r2SCAN meta-GGA predicts that Ag2Ca2Ge (C2/c) has a shortest Ag–Ge distance of 2.76 Å and a shortest Ca–Ag distance of 3.06 Å.